DFT results

Within r2SCAN, Co1 Ga1 La1 N1 (space group P4/nmm) is found to have a stiffness matrix element C11 of 190 GPa, a stiffness matrix element C12 of 53.8 GPa, a stiffness matrix element C13 of 100 GPa, a stiffness matrix element C33 of 223 GPa, a stiffness matrix element C44 of 56.4 GPa and a stiffness matrix element C66 of 46.2 GPa.

ZnC6H2O4N2·2H2O (space group P-1) was studied in r²SCAN+rVV10, where its stiffness matrix element C44 equals 17.3 GPa, its stiffness matrix element C55 equals 36.2 GPa, its stiffness matrix element C66 equals 15.1 GPa, its stiffness matrix element C14 equals 8.6 GPa, its stiffness matrix element C15 equals -36.4 GPa and its stiffness matrix element C16 equals -18.3 GPa.

Within r2SCAN, Ir1 Nb2 V1 (space group Ama2) is found to have a stiffness matrix element C44 of 157 GPa, a stiffness matrix element C55 of 89.9 GPa and a stiffness matrix element C66 of 90.7 GPa.

Within r2SCAN, C3 Ta1 Ti5 (space group C2/m) is found to have a stiffness matrix element C46 of 13.2 GPa.

La1 Ni4 Si1 (space group Cmmm) was studied in r2SCAN, where its stiffness matrix element C11 equals 218 GPa, its stiffness matrix element C12 equals 92.9 GPa, its stiffness matrix element C13 equals 112 GPa, its stiffness matrix element C22 equals 216 GPa, its stiffness matrix element C23 equals 120 GPa and its stiffness matrix element C33 equals 267 GPa.

Within r2SCAN, Ca4Zn3Ga5 (space group Pm) is found to have a stiffness matrix element C44 of 60.4 GPa, a stiffness matrix element C55 of 39.6 GPa, a stiffness matrix element C66 of 35.1 GPa, a stiffness matrix element C15 of -0.4 GPa, a stiffness matrix element C25 of -0.2 GPa and a stiffness matrix element C35 of -0.3 GPa.

Co3 Ru1 (space group P-6m2) was studied in r2SCAN, where its stiffness matrix element C11 equals 407 GPa, its stiffness matrix element C12 equals 181 GPa, its stiffness matrix element C13 equals 140 GPa, its stiffness matrix element C33 equals 436 GPa and its stiffness matrix element C44 equals 96.3 GPa.

Fe4 Mg1 Ni1 O8 (space group C2/m) was studied in r²SCAN+U, where its stiffness matrix element C11 equals 299 GPa, its stiffness matrix element C12 equals 136 GPa, its stiffness matrix element C13 equals 131 GPa, its stiffness matrix element C22 equals 314 GPa, its stiffness matrix element C23 equals 126 GPa and its stiffness matrix element C33 equals 319 GPa.

La2 Ni2 Rh1 (space group Immm) was studied in r2SCAN (remark: elastically unstable), where its stiffness matrix element C11 equals 148 GPa, its stiffness matrix element C12 equals 81.8 GPa, its stiffness matrix element C13 equals 66.5 GPa, its stiffness matrix element C22 equals 147 GPa, its stiffness matrix element C23 equals 67.7 GPa and its stiffness matrix element C33 equals 123 GPa.

C10H12La2O16 (space group P21/c) was studied in r²SCAN+rVV10, where its stiffness matrix element C44 equals 21.5 GPa, its stiffness matrix element C55 equals 15.9 GPa, its stiffness matrix element C66 equals 21.9 GPa, its stiffness matrix element C15 equals 11.1 GPa, its stiffness matrix element C25 equals -0.5 GPa and its stiffness matrix element C35 equals 0.9 GPa.

Within r2SCAN, ordered Hf0.5Zr2.5N2 (space group C2/m) is found to have a stiffness matrix element C11 of 334 GPa, a stiffness matrix element C12 of 128 GPa, a stiffness matrix element C13 of 145 GPa, a stiffness matrix element C22 of 353 GPa, a stiffness matrix element C23 of 87.6 GPa and a stiffness matrix element C33 of 327 GPa.

In8 Mg2 Pd1 (space group P4/mmm) was studied in r2SCAN, where its stiffness matrix element C11 equals 71.3 GPa, its stiffness matrix element C12 equals 40.5 GPa, its stiffness matrix element C13 equals 45.1 GPa, its stiffness matrix element C33 equals 67.4 GPa, its stiffness matrix element C44 equals 13.1 GPa and its stiffness matrix element C66 equals 12.4 GPa.